DFT (r2SCAN) predicts that tetragonal Al9NiRu2Ta4 (P4mm, No. 99) has a mean density of states in a window of roughly ±0.4 eV centred on E_F of 0.628 states/eV per atom. optB88-vdW predicts that orthorhombic CH4N2S (P21212, No. 18) (remark: doubtful) has a harmonic average of the effective mass of holes over crystal directions of 1.855 m_e. hybrid DFT (HSE06) predicts that Mg3Zn3S2Se4 (P3m1) has an effective mass of electrons of 0.18 m_e. DFT (r2SCAN) predicts that orthorhombic PbCu2SeTe2 (Cmc21, No. 36) has an E_form of -0.18 eV atom⁻¹. optB88-vdW+SOC gives cubic SnIrMnTi (F-43m, No. 216) a calculated band gap of 0.24 eV. DFT (r2SCAN) predicts that monoclinic CuSnPbSe3 (P21/m, No. 11) has a crystal density of 6.875 g/cm^3, a ⟨d_NN⟩ of 2.709 Å, a lattice parameter along the a axis of 8.689 Å, a lattice parameter b of 4.042 Å, a length of lattice vector c of 8.866 Å and a conventional-cell β of 103.7 deg. DFT-PBEsol gives monoclinic Sn7Se6Te (C2/m, No. 12) an E_form of -0.42 eV atom⁻¹. DFT-PBEsol gives W4MoGe3 (I4/mcm) an E_form of 0.07 eV atom⁻¹. PET-OMat-S (machine-learned potential) gives tetragonal HgMnZr2 (P4/mmm, No. 123) (under 7.5 GPa pressure) a volume per atom of 18.1 Å3/atom. hybrid DFT (HSE06) gives LuNi6Se8 (Fm-3m) (on the lattice of LuCu6Se8) a calculated band gap of 0.00 eV. DFT (r2SCAN) predicts that Pt2GeSn (Pmmn) has a volume per atom of 18.7 Å3/atom. DFT (r2SCAN) gives delta-Ni2Al3 a mean density of states in a window of roughly ±0.2 eV centred on E_F of 0.239 states/eV per atom. rVV10 gives trigonal MoSn2Se2Te4 (P3m1, No. 156) a volume per atom of 29.1 Å3/atom. r2SCAN0 predicts that Cd3Ga3Si2SbO14 (P321) has a strong-absorption edge at α = 10 × 10⁴ cm⁻¹ of 6.138 eV, an optical reflectance for 589 nm light of 7.211 %, an index of refraction at 589 nm of 1.734, an extinction coefficient k at 589 nm of 0.000, an index of refraction at 193 nm of 2.005 and an extinction coefficient k at 193 nm of 0.199. RS-DDH predicts that monoclinic WNb12O33 (C2, No. 5) (+1% biaxial strain parallel to (100)) has a calculated E_g^dir of 3.838 eV. DFT-PBEsol gives orthorhombic Cu3PbTe2Se2 (Fmm2, No. 42) a mean density of states in a window of roughly ±0.2 eV centred on E_F of 0.504 states/eV per atom, a G_Hill of 15.82 GPa, a modulus of elasticity (Hill average) of 43.63 GPa, a Poisson's ratio (Hill) of 0.379, a longitudinal sound speed in the polycrystalline material of 3.475 km s⁻¹ and a polycrystalline transverse sound velocity of 1.532 km s⁻¹.